Calculated properties

[PBEsol ΔSCF on r2SCAN+rVV10 geometries] dried amorphous SiO2, with strained, exposed Si and 1.4 free OH per nm², C atom (in C2H6Al; bonded to 3 H and Al; one of 2 alike) of the adsorbed product of the step O-H* + AlMe3 → O-AlMe2* + CH4, coverage 0.69 per nm² (remark: not checked against measurements; one small patch, and a learned potential made the glass; the surface is metastable, as it has a lower form; the product may have lower forms): core-level C 1s binding-energy shift (relative to C bonded to 3 H and Al in gaseous AlMe3) = -0.82 eV
[HSE06 ΔSCF on r2SCAN+rVV10 geometries] monoclinic HfO2(-111) hydroxylated to 2.3 bridged and 2.3 terminal OH groups/nm², C atom (bonded to 2 H, C and Ru) of intact adsorbed RuCpEt(CO)2, adsorbed at a surface density of 0.76 × 10¹⁴ per cm² (remark: not checked against measurements): core-level C 1s binding-energy shift (relative to C bonded to 2 H, C and Ru in gaseous RuCpEt(CO)2) = -0.24 eV